DFT results

According to DFT (PBEsol), BaSrCuAs2 [Cmc21, #36] (+4.5% shear strain between [001] and [010]) has a ⟨d_NN⟩ of 2.733 Å, a minimum distance from Ba to its nearest neighbors of 3.092 Å and a first-shell Ba bond distance (max.) of 3.941 Å.